Computed values

When the band of the bend of GeH bonded to two Si (mixed with the bend of H bonded to Ge and Si; the higher in wavenumber of 2 such; one mode per cell) at the reacting site after the step H* + H* → H2(g) (with both atoms from the first of two neighbouring top atoms that aren't dimerised (SiH-H and GeH-H); each site atom also has an outer H) on hydrogen-terminated Si(001) 2×1 surface (2.4 nm² cell) is calculated with r2SCAN+rVV10 (remark: the product may have lower forms), the harmonic wavenumber is 568 cm-1 and the harmonic wavenumber with D in place of H is 403 cm-1.
We ran rev-vdW-DF2 on the band of the N-H stretch of NH2 bonded to Hf and Si (the higher in wavenumber of 2 such; one mode per cell) at the reacting site after the step N-H* + HfCl4 → N-HfCl3* + HCl on α-cristobalite SiO2(101) surface with 4.9 NH2/nm² (1.6 nm² cell) (remark: such values missed their lab check in r2SCAN+rVV10; one of several forms of this termination; the product may have lower forms) and found that its harmonic wavenumber is 3410 cm-1.
We ran r2SCAN+rVV10 on the band of the Hf-Cl stretch of Cl bonded to Hf (one mode per cell) at the reacting site after the step O-H* + O-HfCl3* → (O)2HfCl2* + HCl (earlier: HfCl4 binds at O-H and loses Cl as HCl) on hydroxylated alpha-Al2O3 (0001) carrying 15.3 × 10¹⁴ bridging OH/cm² (1.4 nm² cell) (remark: such values missed their lab check in r2SCAN+rVV10; the product may have lower forms; less sure, as it couples to atoms that were held) and found that its harmonic wavenumber is 329 cm-1 and its harmonic wavenumber with D in place of H is 325 cm-1.
When the band of the torsion of CH3 bonded to N (mixed with the torsion of CH3 bonded to Si; the lower in wavenumber of 2 such; one mode per cell) at the reacting site after the step O-H* + SiMe2(NMe2)2 → O-SiMe2(NMe2)* + HNMe2 on OH-covered monoclinic HfO2(-111) (2.3 terminal OH nm⁻², 2.3 bridging OH nm⁻²) (1.3 nm² cell) is calculated with DFT (PBEsol) (remark: such values missed their lab check in r2SCAN+rVV10; the product may have lower forms), the harmonic wavenumber is 286 cm-1.
When the band of the Ge-O stretch of OH bonded to Ge (4 modes per cell) on Ge(100)-(2×1) with coadsorbed OH and H (one pair per dimer, all OH along one edge of the dimer row) (1.3 nm² cell) is calculated with rev-vdW-DF2, the harmonic wavenumber (intensity-weighted mean) is 618 cm-1.
When the band of the antisymmetric Ge-H stretch of GeH3 bonded to Si (one mode per cell) at the reacting site after the step GeH4(g) → GeH3* + H* (at the two atoms of one dimer (bare Si and bare Si)) on clean Si0.5Ge0.5(001)-2×1 (2.5 nm² cell) is calculated with r2SCAN+rVV10 (remark: the product may have lower forms), the harmonic wavenumber is 2143 cm-1, the anharmonic wavenumber (Morse estimate) is 2066 cm-1 and the harmonic wavenumber with D in place of H is 1528 cm-1.
We ran RPBE at r2SCAN's lattice on C on Si's site next to O on N's site in beta-Si3N4 in P63/m (charge -2, C1 symmetry, local vibrational mode: the 2nd highest of 2 found about its light atoms, in a phonon gap) (remark: its lab check passed, but had no case like this; may lie within the host's longitudinal optical band) and found that its harmonic wavenumber is 755 cm-1.
When the band of the torsion of OH bonded to Ga (one mode per cell) at the reacting site after the step H2O(g) → OH* + H* (at two bonded surface atoms (bare Ga and bare N)) on clean GaN(10-10) (1.3 nm² cell) is calculated with rev-vdW-DF2 (remark: the product may have lower forms), the harmonic wavenumber is 438 cm-1.
When the band of the rock of CH3 bonded to three Ru (mixed with the antisymmetric C-H stretch of CH3 bonded to three Ru; the higher in wavenumber of 2 such; one mode per cell) at the reacting site before the step Me* + H* → CH4 (earlier: CH4 dissociates at a bond to H) on Ru(0001) (clean) (1.0 nm² cell) is calculated with DFT (PBEsol) (remark: such values missed their lab check in r2SCAN+rVV10), the harmonic wavenumber is 545 cm-1.
When gaseous InHF2⁺ (doublet, rearranged, cation of: difluorohydridoindium) is calculated with ωB97X-D3(BJ), the harmonic wavenumber (mode 1 of 6 in ascending order) is 73 cm-1, the harmonic wavenumber (mode 2 of 6 in ascending order) is 232 cm-1, the harmonic wavenumber (mode 3 of 6 in ascending order) is 283 cm-1, the harmonic wavenumber (mode 4 of 6 in ascending order) is 428 cm-1, the harmonic wavenumber (mode 5 of 6 in ascending order) is 618 cm-1 and the harmonic wavenumber (mode 6 of 6 in ascending order) is 3912 cm-1.
When gaseous IrO2H⁺ (doublet, cation of: hydridodioxoiridium) is calculated with ωB97X-D3(BJ), the harmonic wavenumber (mode 1 of 6 in ascending order) is 256 cm-1, the harmonic wavenumber (mode 2 of 6 in ascending order) is 377 cm-1, the harmonic wavenumber (mode 3 of 6 in ascending order) is 756 cm-1, the harmonic wavenumber (mode 4 of 6 in ascending order) is 1052 cm-1, the harmonic wavenumber (mode 5 of 6 in ascending order) is 1112 cm-1 and the harmonic wavenumber (mode 6 of 6 in ascending order) is 2323 cm-1.
We ran rev-vdW-DF2 on the band of the bend of NH bonded to three Al (the 2nd highest in wavenumber of 3 such; one mode per cell) at the reacting site after the step N-H* + HfCl4 → N-HfCl3* + HCl on AlN(10-10) with 1 ML NH2 atop surface Al and 1 ML H atop surface N (one per site) (0.9 nm² cell) (remark: the product may have lower forms) and found that its harmonic wavenumber is 999 cm-1.
We ran RPBE at r2SCAN's lattice on the H-P pair (H_i–P_Si) in zircon-type HfSiO4 (charge 0, Cs symmetry, local vibrational mode: the highest of 6, mainly a stretch of P-H) (remark: rough, as the stretch pulls hard on its neighbours) and found that its harmonic wavenumber is 2564 cm-1.
When gaseous TaOI (name: iodooxotantalum) is calculated with ωB97X-D3(BJ) (remark: a ground state's spin is unsure), the harmonic wavenumber (mode 1 of 3 in ascending order) is 133 cm-1, the harmonic wavenumber (mode 2 of 3 in ascending order) is 224 cm-1 and the harmonic wavenumber (mode 3 of 3 in ascending order) is 1033 cm-1.
When gaseous IrS2 (name: iridium disulfide) is calculated with ωB97X-D3(BJ), the harmonic wavenumber (mode 1 of 3 in ascending order) is 122 cm-1, the harmonic wavenumber (mode 2 of 3 in ascending order) is 554 cm-1 and the harmonic wavenumber (mode 3 of 3 in ascending order) is 564 cm-1.
When gaseous CuF2⁻ (singlet, anion of: copper difluoride) is calculated with ωB97X-D3(BJ), the harmonic wavenumber (mode 1 of 4 in ascending order) is 172 cm-1, the harmonic wavenumber (mode 2 of 4 in ascending order) is 173 cm-1, the harmonic wavenumber (mode 3 of 4 in ascending order) is 464 cm-1 and the harmonic wavenumber (mode 4 of 4 in ascending order) is 579 cm-1.
We ran r2SCAN meta-GGA on the H-H pair (H_i–H_i) in cuprite (Cu2O) (charge 0, C1 symmetry, local vibrational mode: the 3rd highest of 6 found about its light atoms) (remark: the structure may be metastable in r2SCAN; the defect has a further local mode, which wasn't calculated) and found that its harmonic wavenumber is 1256 cm-1 and its harmonic wavenumber (D in place of H at both of the defect's H) is 900 cm-1.
We ran RPBE at r2SCAN's lattice on interstitial F next to interstitial O in 4H-SiC in P63mc (4H polytype, charge -1, Cs symmetry, local vibrational mode: the only one, an asymmetric C-O-Si stretch) and found that its harmonic wavenumber is 1141 cm-1.
We ran ωB97X-D3(BJ) on gaseous AlOI⁺ (doublet, cation of: iodooxoaluminium) and found that its harmonic wavenumber (mode 1 of 4 in ascending order) is 136 cm-1, its harmonic wavenumber (mode 2 of 4 in ascending order) is 146 cm-1, its harmonic wavenumber (mode 3 of 4 in ascending order) is 365 cm-1 and its harmonic wavenumber (mode 4 of 4 in ascending order) is 916 cm-1.
When Li on Ga's site next to interstitial H in beta-Ga2O3 in C2/m (charge +1, at a 4-fold site of Ga, Cs symmetry, local vibrational mode: the highest of 2 found about its light atoms, mainly a stretch of O-H) is calculated with r2SCAN meta-GGA (remark: further local modes may be missing), the harmonic wavenumber is 3656 cm-1, the harmonic wavenumber (D in place of the defect's H) is 2660 cm-1 and the harmonic wavenumber (¹⁸O in place of ¹⁶O at an O 0.97 Å from the defect's H) is 3645 cm-1.